Compound; System; Theory; Remark; r_min(Ni-Ni) within the cluster [Å]; Minimum distance to surface N atoms [Å]; net Bader charge of the cluster [e]; net spin magnetisation of the cluster by Hirshfeld partitioning [μ_B]; Adhesion energy relative to the free cluster frozen in its supported geometry (positive = bound) [eV]
Ni_3 supported on β-Si3N4 (10-10) with 4.5 NH2 per nm² and 4.5 NH per nm²; lowest-energy structure lying parallel to the surface; r2SCAN+rVV10; "may include a change of the surface itself; an atom lies within the surface; the flat form isn't level"; 2.28; 1.94; 0.13; 2.0; 3.65